Calculated properties

Crystal & Space group & Case & Functional & Calculated lowest direct bandgap [eV] \\
\hline
RbAu$_2$PSe$_4$ (1 0 0) & I222, No. 23 & 12.8-Å-thick slab & TM & 1.776 \\